[PBEsol] cubic ScZr3N (Pm-3m), (111)-oriented surface: γ_surf = 1.82 J m⁻²